Computed values

With HSE06, we obtain for a vacant O site in baddeleyite-type HfO2 (at the O site with 3 Hf neighbors (average distance 2.08 Å), spin moment 0 μB in the +2 charge state and 1 μB in the +1 charge state) (remark: the host also self-traps holes; such barriers missed their lab check, and real ones can be far lower) a classical barrier for hole capture at charge state +1 (configuration-coordinate diagram) of 1.34 eV and a Marcus activation energy for hole capture by the defect in charge state +1 of 1.12 eV.
Calculations on an interstitial Pt atom in 4H-CSi (total magnetic moment 0 μB for q = +2 and 1 μB for q = +1) with r²SCAN (remark: such barriers missed their lab check, and real ones can be far lower) yield a classical barrier for hole capture at charge state +1 (configuration-coordinate diagram) of 0.05 eV and a Marcus activation energy for hole capture by the defect in charge state +1 of 0.02 eV.
With HSE06, we obtain for interstitial N in β-Si3N4 (P63/m) (net spin 0 μB at charge -1 and 1 μB at charge -2, in a metastable form at charge -1) (remark: one charge is never the lowest (negative U); such barriers missed their lab check, and real ones can be far lower) a classical barrier to electron trapping by the defect in charge state -1, from configuration-coordinate curves of 0.21 eV and a classical barrier for hole capture at charge state -2 (configuration-coordinate diagram) of 1.23 eV.
With r²SCAN, we obtain for S on Si's site next to interstitial C in diamond cubic Si (Fd-3m) (net spin 1 μB at charge +1 and 0 μB at charge 0) (remark: the same atoms are lower as another defect; one charge would lose its carrier to a band; from an extrapolated curve; such barriers missed their lab check, and real ones can be far lower) a classical barrier to electron trapping by the defect in charge state +1, from configuration-coordinate curves of 1.54 eV.